We ran PBEsol on r2SCAN+rVV10 geometries on a ferroelectric Pca2_1 ZrO2(001) film sandwiched between W(110) electrodes under short-circuit conditions (8 cation planes thick, bcc W strained to fit the film, abrupt single-domain model, polarization counted from cubic fluorite, with 1/2 N added for each outermost cation at its top interface, polarized toward the top interface) (remark: not checked against measurements; includes any change in the interface's reconstruction) and found that its ΔE(stoichiometric → N-rich interface), with N taken from N2 at 0 K, uncorrected is -2.15 eV per N added.
When a shorted capacitor of wurtzite AlN (0001) between Ru(0001) electrodes (8 cation planes thick, hcp Ru strained to fit the film, abrupt single-domain model, with 1 N added for each outermost cation at its top interface, polarized away from the top interface) is calculated with PBEsol with a finer k-mesh on r2SCAN+rVV10 geometries (remark: not checked against measurements; includes any change in the interface's reconstruction), the ΔE(stoichiometric → N-rich interface), with N taken from N2 at 0 K, uncorrected is 0.60 eV per N added.
When a polar Pca2_1 Hf0.5Zr0.5O2(001) slab between the O faces of two RuO2(100) electrodes shorted together (8 cation planes thick, ordered alloy, rutile RuO2 strained to fit the film, abrupt single-domain model, polarization counted from cubic fluorite, with 1/2 N added for each outermost cation at its top interface, polarized away from the top interface) is calculated with LDA on r2SCAN+rVV10 geometries (remark: not checked against measurements; an energy is sensitive to spin; the reference film became distorted at an interface; includes any change in the interface's reconstruction), the ΔE(stoichiometric → N-rich interface), with N taken from N2 at 0 K, uncorrected is 1.87 eV per N added.
When a ferroelectric Pca2_1 ZrO2(111) film sandwiched between Ru(0001) electrodes under short-circuit conditions (6 cation planes thick, hcp Ru strained to fit the film, abrupt single-domain model, polarization counted from cubic fluorite, with 1/2 N added for each outermost cation at its top interface, polarized toward the top interface) is calculated with LDA on r2SCAN+rVV10 geometries (remark: not checked against measurements; includes any change in the interface's reconstruction), the ΔE(stoichiometric → N-rich interface), with N taken from N2 at 0 K, uncorrected is -1.47 eV per N added.